DFT-HSE06 run on orthorhombic Mg3MnO4 (space group #65) finished: lattice parameter a = 6.048 Å, cell parameter along the b axis = 8.539 Å, c = 3.008 Å, D_calc = 4.102 g cm⁻³, mean NN distance = 2.112 Å
WC run on tetragonal MnPt6In (space group #123), under +3.6% shear between [110] and [001] finished: N(E) within ~0.2 eV of EF = 0.789 states/eV per atom, degree of spin polarisation around EF = 14.16 %, highest spin magnetic moment among all atomic sites = 3.598 Bohr magnetons
r2SCAN+D3(BJ) run on Bi3Se3O2 (space group I4/mmm), at 6 GPa finished: computed VBM–CBM gap = 0.39 eV
HSE06+D3 run on hexagonal boron triiodide (space group #176), 8 GPa finished: effective mass of electrons = 0.64 mₑ
DD-r2SCANH run on triclinic C18H22Al2O4Se2 (space group #2), 3 GPa finished: computed minimum vertical band gap = 6.046 eV
HSE03 run on tetragonal iron antimonate (space group #109), +2.4% biaxial (001) strain at constant perpendicular cell length finished: computed minimum vertical band gap = 2.554 eV, highest spin magnetic moment among all atomic sites = 4.177 Bohr magnetons
DFT-HSE06 run on InAlAs2 (space group P3m1), -3% biaxial strain in the (11-20) plane, other dimensions held finished: computed VBM–CBM gap = 1.68 eV
DFT-HSE06 run on Ag4AlGaB2S8 (space group C2) finished: lattice parameter a = 7.922 Å, cell parameter along the b axis = 9.556 Å, c = 7.922 Å, D_calc = 4.465 g cm⁻³, mean NN distance = 2.134 Å, β angle of the conventional unit cell = 90.00 °
DFT-PBEsol run on Zn6S4SeTe (space group P3m1) finished: formation energy = -0.69 eV atom⁻¹
DFT-r2SCAN run on Ba2BiI (space group R-3m) finished: direction-averaged hole mass mh (harmonic mean) = 0.620 mₑ, Hill shear modulus = 12.08 GPa, Young's modulus (Voigt–Reuss–Hill average) = 30.34 GPa, c11 = 40.18 GPa, c12 = 12.71 GPa
PET-OMAD-S (machine-learned potential) run on Mg4GaSn5 (space group P4/mmm) finished: formation energy = -0.12 eV atom⁻¹
HSE06+D3(BJ) run on monoclinic C6H8N2O2 (space group #14), 4.5 GPa finished: computed minimum vertical band gap = 3.181 eV